Computed values

crystal & space group & theory & shear modulus [GPa] & tensile modulus [GPa] \\
\hline
Nb₄MoMn & P4/mmm, #123 & DFT-r2SCAN & 74 & 197 \\
Mo₅Ge₃ & I4/mcm, #140 & DFT-r2SCAN & 106 & 276 \\